DFT results

Calculations on Sn2SSe3 in C2/m with rVV10 yield a softest optical mode frequency at q = 0 (negative if unstable) of 37.03 cm-1.
Calculations on ordered TiTa0.5Nb0.5N2 in I4/mmm with hybrid DFT (HSE06) yield an electronic density of states near the Fermi level (within about 0.2 eV) of 0.352 states/eV per atom.